Simulation summary

| formula | space group | case | theory | remark | result | experiment |
|---|---|---|---|---|---|---|
| O₅Si₂Zn | P2/c | - | HSE06 hybrid DFT | - | theoretical Eg^dir 6.36 eV | - |
| LiO₃₂Sr₁₅ | Cm | - | r2SCAN0 | the magnetic order is undecided | magnetic moment 0.02 μB per atom | - |
| MgRb₂S₈Sn₂Zn₂ | C2 | - | r2SCAN meta-GGA | - | volume 24.8 Å3/atom | - |
| Ca₈O₃₁Ta₁₆ | Cm | - | r2SCAN meta-GGA | - | volume 12.7 Å3/atom | - |
| (102)-oriented Ag₂S₁₂W₅ surface | P2 | - | r2SCAN+rVV10 | - | surface energy γ 0.86 J/m2 | - |
| Al₁₂Hf | P6₃/m | - | r2SCAN meta-GGA | - | volume 16.4 Å3/atom | - |
| (101̄1)-oriented BPt₄Sm surface | P6/mmm | - | r2SCAN meta-GGA | - | E_vac − EF 4.38 eV | - |
| Al₂CaGd₂Li₄N₆ | C2/m | - | r2SCAN meta-GGA | - | volume 11.7 Å3/atom | - |
| Na2Co5O10 | P21/m | (010) surface | r2SCAN+U+rVV10 | may be polar | surface energy γ 1.05 J/m2 | - |
| LaPtSb | F4̄3m | - | HSE06 hybrid DFT | - | theoretical E_gap 0.78 eV | - |
| C₆Ir₂Ta₂Ti₅ | R3̄m | - | r2SCAN meta-GGA | - | ρ 10.22 g/cm^3; ΔE vs. competing phases 125 meV per atom; cohesion energy 7.43 eV per atom; total density of states (TDOS) at EF 0.35 per eV per atom | - |
| (0001)-oriented Al₂Hf₂Ir₂Os₄SiZr surface | P3̄m1 | - | r2SCAN meta-GGA | may be polar | surface energy γ 2.73 J/m2 | - |
| Ta5CN4 | R-3m | - | r2SCAN meta-GGA | - | ΔE vs. competing phases 40 meV per atom; total density of states (TDOS) at EF 0.11 per eV per atom | - |
| IrLa₂ | Fm3̄m | - | r2SCAN meta-GGA | - | formation energy from the elements -0.64 eV per atom | - |
| (001)-oriented Bi₂N₇P₃ surface | P4̄2₁m | - | r2SCAN meta-GGA | - | surface energy γ 0.53 J/m2 | - |
| FMo₂NbO₈ | Cc | - | HSE06+D3 | - | magnetic moment 0.00 μB per atom | - |
| CsLiO | P4/nmm | - | G0W0 with spin-orbit coupling | - | theoretical E_gap 3.84 eV | - |
| (201̄)-oriented B₄C surface | Cm | - | r2SCAN meta-GGA | may be polar | surface energy γ 2.90 J/m2 | - |
| CsGaIn₂Te₃Th₃ | Cm | - | r2SCAN+rVV10 | - | ρ 7.06 g/cm^3; ΔE vs. competing phases 40 meV per atom; cohesion energy 4.58 eV per atom; total density of states (TDOS) at EF 0.25 per eV per atom | - |
| PdCu3Sb | P4/nmm | - | r2SCAN meta-GGA | - | ρ 9.40 g/cm^3; ΔE vs. competing phases 75 meV per atom; cohesion energy 3.75 eV per atom; total density of states (TDOS) at EF 0.38 per eV per atom | - |
| (110)-oriented CoFeMgO₄ surface | Imma | - | the study of adsorption in HSE06+D4 (starting from r2SCAN's structures) | - | CO adsorption energy (HSE06+D4) -1.37 eV; H₂O adsorption energy (HSE06+D4) -1.10 eV; HSE06+D4 adsorption energy difference (CO minus H₂O) -0.27 eV | - |
| O₃Se | R3̄c | - | r2SCAN+rVV10 | - | formation energy from the elements -0.28 eV per atom | O3Se (P-421c): formation enthalpy = -163.1 kJ/mol, or -0.4226 eV/atom (298.15 K, solution calorimetry) |
| beta-AsCrO₄ | - | - | r2SCAN meta-GGA | - | maximum magnetic moment on an individual atom 2.37 Bohr magnetons; net magnetization 0.00 T; energy change from FM to the most stable non-FM ordering -1 meV per magnetic atom | - |
| SrNi4B | P6/mmm | (10-11) surface, no spin | r2SCAN meta-GGA | - | E_vac − EF 3.16 eV | - |
| (100)-oriented Mg₂P₄SiSn surface | I4̄ | - | r2SCAN+rVV10 | - | surface energy γ 1.17 J/m2 | - |
| Ba3Ge2H2O6 | R-3m | - | HSE06 hybrid DFT | - | theoretical E_gap 5.63 eV | - |
| (121)-oriented Cu₄Ti surface | I4/m | slab: large | learned potential, on a structure that it relaxed and DFT didn't | - | MLIP adsorption energy of Cl (MLIP-relaxed structure, no DFT relaxation) -1.90 eV; E_ads of OH (MLIP energy and geometry, no DFT relaxation) -1.29 eV; MLIP adsorption energy of Cl relative to that of OH (MLIP-relaxed structure, no DFT relaxation) -0.61 eV | - |
| (111)-oriented Ba₄Ir₃Si₂₀ surface | Pm3̄n | - | r2SCAN meta-GGA | - | surface energy γ 1.00 J/m2 | - |
| Ba₂HfNb₄O₉ | P4/mmm | - | r2SCAN meta-GGA | - | ρ 7.40 g/cm^3; ΔE vs. competing phases 1 meV per atom; cohesion energy 6.83 eV per atom; total density of states (TDOS) at EF 0.16 per eV per atom | - |
| B₂Co₅Hf₂Mn | P4/mbm | - | r2SCAN meta-GGA | - | volume 11.3 Å3/atom | - |
| (001)-oriented BaSSbY surface | P4/nmm | - | r2SCAN+rVV10 | - | E_vac − EF 1.51 eV | - |
| IrB2H | P2/c | - | r2SCAN meta-GGA | - | formation energy from the elements 0.01 eV per atom | - |